MgPtAl in Pnma, V$_{\mathrm{Pt}}^{×}$, 24-atom host supercell, chemical potentials taken from the elemental phases; DFT-HSE06 (remark: doubtful: it includes the strain energy of another functional's geometry); E$_{form}$ 3.23 eV
TeBr$_{4}$ in C2/c, He$_{\mathrm{i}}^{×}$, 30-atom supercell, Te-rich conditions; rVV10 (remark: doubtful: it relaxed to a cell whose proportions differ from the given one's by over 8%); E$_{form}$ 0.24 eV
La6IrCoPt2 in R3, neutral Pt interstitial, 30-atom cell, from the pure elements; DFT-PBEsol; E$_{form}$ -1.70 eV
La3Ir4P4 in Immm, neutral La vacancy (14-fold site), 33-atom cell, from the pure elements; TM (remark: doubtful: it includes the strain energy of another functional's geometry); E$_{form}$ 5.38 eV
Mn2Rh9Cu in P4/mmm, neutral Rh vacancy (site 1 of 4), 48-atom cell, from the pure elements; vdW-DF2 (remark: doubtful: it includes the strain energy of another functional's geometry); E$_{form}$ 0.45 eV
Ba$_{5}$Mg$_{4}$In$_{4}$ in P-1, V$_{\mathrm{Ba}}^{×}$ (4-fold site), 26-atom host supercell, chemical potentials taken from the elemental phases; DFT-PBEsol; E$_{form}$ 1.11 eV
ZnO in R3m, neutral Zn vacancy (site 3 of 3), 24-atom cell, O-rich; DFT-r2SCAN; E$_{form}$ 2.76 eV
Sc$_{6}$O$_{5}$ in C2/m, V$_{\mathrm{O}}^{×}$ (site 3 of 3), 33-atom supercell, O-rich conditions; DFT (LDA) (remark: doubtful: it includes the strain energy of another functional's geometry); E$_{form}$ 7.05 eV